DFT results

corundum-type Rh2O3, T/K = 600; r²SCAN; 50% quantile of the κL-weighted phonon frequency distribution for a 100 nm grain size 135 1/cm; 90% quantile of the κL-weighted phonon frequency distribution for a 100 nm grain size 245 1/cm
cubic PdGa [P213], conduction electrons; r2SCAN+SOC (remark: The undoped crystal's own electrons and holes change the coefficient by 10 μV/K or more up to 10²¹ per cm³ at 300 K, up to 10²¹ at 600 K and up to 10²¹ at 900 K, and the second set's often at heavier doping and lower temperature too. Those values, of which some even have their sign reversed, hang on the overlap, and on giving electrons and holes the same relaxation time. HSE06 gives these bands no gap); thermoelectric power at 600 K and a carrier density of 1e+18 cm⁻³ 16 μV K⁻¹; thermoelectric power at 600 K and a carrier density of 1e+19 cm⁻³ 16 μV K⁻¹; thermoelectric power at 600 K and a carrier density of 1e+20 cm⁻³ 16 μV K⁻¹; thermoelectric power at 600 K and a carrier density of 1e+21 cm⁻³ 13 μV K⁻¹